Computed values

Ag₂FeO₄ in Pnma by DFT (r2SCAN) → formation energy per atom -0.62 eV per atom
Ba2CoSbO6 in I4/mmm by r2SCAN+U → spontaneous magnetization 0.00 T, E(lowest non-FM order) − E(FM) -52.2 meV per magnetic atom
BaLaCrTiO₆ in F4̄3m by r2SCAN+U → volume 12.2 Å3/atom
MgIr₃B₂ in P6/mmm by DFT (r2SCAN) → volume 12.8 Å3/atom